When Nb2GaC (space group R3m) is calculated with r²SCAN, the cell volume per atom is 14 Å3/atom.
We ran r²SCAN+rVV10 on CrTlTe2 (space group P-3m1, no. 164) and found that its cell volume per atom is 28 Å3/atom.
We ran r²SCAN+rVV10 on a random mixed crystal of Cd0.886Mg0.114Se (space group P63mc, no. 186) and found that its cell volume per atom is 28 Å3/atom.
When HfPoS (space group P3m1, no. 156) is calculated with r²SCAN+rVV10, the cell volume per atom is 27 Å3/atom.
When AuAsTe (space group P-1, no. 2) is calculated with r²SCAN+rVV10, the cell volume per atom is 26 Å3/atom.
We ran r²SCAN on a random mixed crystal of Ga0.5Rh1.5O3 (space group R-3c, no. 167) and found that its cell volume per atom is 10 Å3/atom.
When Co2O(PO4) (space group I41/amd) is calculated with r²SCAN, the cell volume per atom is 11 Å3/atom.
We ran r²SCAN on AgBS2 (space group R3c) and found that its cell volume per atom is 21 Å3/atom.
We ran r²SCAN+rVV10 on AgBSe2 (space group P21) and found that its cell volume per atom is 21 Å3/atom.
We ran r²SCAN on a random mixed crystal of HfMnAl (space group P63/mmc, no. 194) and found that its cell volume per atom is 17 Å3/atom.
We ran r²SCAN on Sc3AlN2 (space group P63/mmc) and found that its cell volume per atom is 15 Å3/atom.
We ran r²SCAN on La6Ti3S14 (space group P3) and found that its cell volume per atom is 24 Å3/atom.
When yttrium scandate (YScO3) (space group Pnma, no. 62) is calculated with r²SCAN, the cell volume per atom is 12 Å3/atom.
When Zr4SiC3 (space group P63/mmc, no. 194) is calculated with r²SCAN, the cell volume per atom is 15 Å3/atom.
We ran r²SCAN on a random alloy of Ba0.2Ca1.8CuO3 (space group Immm) and found that its cell volume per atom is 13 Å3/atom.
When a random alloy of CaV0.625Sn0.375O3 (space group Pnma) is calculated with r²SCAN+U, the cell volume per atom is 11 Å3/atom.